Computed values

cubic sodium thallium bromide Na3TlBr4 (space group Pm-3m, cubic) by r2SCAN+rVV10 => Tl s character of the valence band edge 44 %